Simulation summary

Crystal  Space group  Functional  Surface energy [J/m²]
Ba3SeO6(21-31) surface  R-3, No. 148  r²SCAN  0.72
chalcopyrite copper thiogallate(102) surface  -  r²SCAN  0.61